[PBEsol] zinc-blende ZnS, H_i diffusion, path: the lowest for long-range travel, charge -1 (remark: not checked against measurements): lowest eigenvalue of the saddle-point elastic dipole tensor relative to the orientation-averaged ground state (positive for lattice expansion) = -5.1 eV, middle principal value of the elastic dipole difference between the transition state and the orientational average of the ground state, positive for expansion = -3.6 eV, ΔP_max, largest principal elastic dipole of the transition state after subtracting the orientation-averaged ground-state dipole (positive for dilatation of the crystal) = 8.3 eV
[r2SCAN] H_i in the interfacial region of Al2O3 on Si(001), 7.9 Å into the Si from interface 2, the lower (001) face of Si against Al2O3, bonded to 2 Si at charge +1, bonded to 1 Si at charge -1 (remark: one site in one model; the same calculation in HSE06 missed its lab check): ε(+1/-1) − E_VBM, Si = 0.54 eV
[rev-vdW-DF2//r2SCAN+rVV10] amorphous HfO2 with 6.7 OH per nm², reaction O-H* + Hf(MeCp)2Me(OMe) → O-Hf(MeCp)2(OMe)* + CH4 (Hf(MeCp)2Me(OMe) = methoxo(methyl)bis(methylcyclopentadienyl)hafnium) at a full inhibitor layer of butanethiol (bound by BuSH + OH* → C4H9S* + H2O; 3.3 per nm²), 1.19 nm² cell (remark: not checked against measurements; a surface atom is drawn up, over an unknown barrier; one patch of a glass that a learned potential made): final-state energy with products adsorbed, relative to reactants at infinite separation = -0.43 eV
[PBEsol ΔSCF on r2SCAN+rVV10 geometries] clean Al(111) surface, surface Al atom (bonded to 9 Al, and to O of the adsorbate; 0.3 Å above the adsorbate-free surface's top heavy atom) beside intact adsorbed MeOH, coverage = 0.91/nm2 (remark: its lab check passed, but had no case like this): Fermi-referenced Al 2p3/2 XPS binding energy calibrated to a single measured peak = 73.17 eV, Al 2p3/2 core-level shift with respect to the substrate line = 0.52 eV
[r2SCAN] O vacancy in the vicinity of the a-InGa3Zn2O8/a-Al2O3 interface, a-Al2O3 side, 4.0 Å from interface 2, site with 3 Al nearest neighbors (remark: one site in one model; one charge is only metastable; the same calculation in HSE06 missed its lab check): ε(+1/0) − E_VBM, a-InGa3Zn2O8 = 2.03 eV
[RPBE//rev-vdW-DF2] reaction RuO4* → RuO3* + O* on Al-terminated RuAl(100) precovered with 4.7 C2H5 per nm², slab cell with a surface area of 1.07 nm² (remark: the layer rearranges into a higher form than its reference, and a lower one may exist; only an estimate, as no saddle converged): barrier height from the adsorbed reactant to the transition state = 0.06 eV, ETS − E(gas-phase reactant) = -3.51 eV, change in transition-state energy from the clean surface, with both energies relative to the gas = 2.01 eV
[LDA on rescaled PBEsol geometries] elemental rhodium (Rh) (Fm-3m), B-steps, running along a close-packed direction with triangular microfacets, on the (111) surface, one atomic layer in height, derived from (553) without reconstruction, steps separated by terraces of width 10.0 Å (remark: the same calculation in r2SCAN+rVV10 missed its lab check): E_step per period along the step = 557 meV, step formation energy β per unit length = 209.6 meV/Å
[r2SCAN] amorphous InZnO_x (In/Zn = 1/1), O atom (bonded to 1 In and 3 Zn; 3.96 Å from the defect) at an O vacancy holding one H (charge -1; as H on metal; the missing O was bonded to 2 In and 1 Zn; nearest metals In at 1.9 Å, Zn at 2.1 Å, In at 2.2 Å, In at 3.2 Å and Zn at 3.6 Å) (remark: not checked against measurements; a learned potential made the glass; the structure isn't a minimum in HSE06; it may ionize in a larger cell; metals trap two of the electrons, and in HSE06 such forms are almost never as stable as charge +1; without the cell's charged background, about 0.2 eV higher per unit of positive charge; with the core hole its sign may differ): initial-state contribution to the O 1s binding energy shift from the average over O atoms in the defect-free film = -0.31 eV, O 1s binding energy shift in the initial-state approximation, relative to the same atom without the defect = -0.13 eV
[RPBE] bcc elemental iron (Im-3m), Al substitutional: local magnetic moment on the solute atom = -0.1 μ_B, change in total magnetic moment due to the defect = -1.6 μ_B
[HSE06] SiO2/4H-SiC (polar faces), added F atom (bonded to 1 C at 1.33 Å; 1.7 Å into the amorphous SiO2 from the interface at the Si face (0001) of 4H-SiC) at a C dangling bond (backed by three Si, a C adatom over a second-layer C) with added F (charge 0; 1.1 Å into the amorphous SiO2 from the interface at the Si face (0001) of 4H-SiC) in a stack (remark: one small model of the interface): net charge on F from ground-state IAO population analysis = -0.26 e
[HSE06 (relaxed in HSE06)] interstitially incorporated O2 molecule in amorphous-phase In2O3, EF = E_CBM, with respect to O2(g), site bordering a void, geometry at charge 0: spin-triplet O2, both O atoms without metal bonds (remark: a learned potential made the glass; not checked against measurements, and a related check on crystals missed; without dispersion; one site in one model): charged-state formation energy (q = 0) = 1.34 eV, charged-state formation energy (q = -1) = 0.60 eV, charged-state formation energy (q = -2) = 0.26 eV
[RPBE + transition-state theory with r2SCAN vibrations] ZrAl (Cmcm), 0.2 atomic percent excess zirconium (remark: the same calculation in r2SCAN missed its lab check on diffusion in compounds; a lower path may exist): Arrhenius activation energy of the c-axis mass-transport diffusion coefficient of Al (not the tracer coefficient) at 300 °C = 1.91 eV, log10 D_Al (cm²/s) at 100 °C, ∥ c, net transport, not tracer = -30.6, log10 D_Al (cm²/s) at 300 °C, ∥ c, net transport, not tracer = -21.7, log10 D_Al (cm²/s) at 400 °C, ∥ c, net transport, not tracer = -19.2
[r2SCAN+rVV10] (2×1) Si(100) with one hydrogen atom chemisorbed on each atom of the surface dimers, etch step (*Si)2(*SiH)CF + HF(g) → (*Si)2CHF + *SiHF (HF breaking the C-Si dimer bond; C in place of the reacting Si atom), A_cell = 1.18 nm²: interatomic distance between the newly bonded C and H atoms in the product = 1.10 angstrom, interatomic distance between the newly bonded Si and F atoms in the product = 1.62 angstrom
[transition-state theory on optB88-vdW//r2SCAN+rVV10] clean Mo(110) surface, MoO2Cl2 adsorbed on a full inhibitor layer of CF3COOH (bound by CF3COOH → C2OF3* + O* + ½ H2; 3.9 per nm²), lateral cell area 1.54 nm², under 10 Pa of gas (remark: not checked against measurements; with estimated vibrations): log10 of the equilibrium fractional coverage of the molecular (non-dissociated) precursor state at 400 °C, ignoring its reactions = -2.8
[HSE06-D3(BJ)//r2SCAN+rVV10] a-Si3N4 surface bearing 4.3 NH2 groups and 4.3 NH groups per nm², reaction [C4H7O2]* + HfCl4 → Cl* + [C4H7O2]HfCl3 at a full inhibitor layer of butanoic acid (bound by nPrCOOH + NH2* → C4H7O2* + NH3; 4.3 per nm²), less one molecule per cell,, in-plane cell area 1.16 nm² (remark: not checked against measurements; its edge-sharing tetrahedra may be unusually reactive; one patch of a glass that a learned potential made; the slab has a lower form): final-state energy with products adsorbed, relative to reactants at infinite separation = -0.91 eV, E(separated products) − E(separated reactants) = 0.30 eV
[rev-vdW-DF2] CH3CH(CH3)NHCCH* → CH3CH(CH3)NCCH* + H* on Co/Si-terminated CoSi(100): d(N–H) at the transition state for the bond being cleaved = 1.56 angstrom, ν‡ (magnitude of the imaginary frequency, fixed slab) = 897 cm-1, total net Bader charge of the adsorbed species in the TS geometry = -0.84 e, ZPE difference between transition state and initial state = -0.23 eV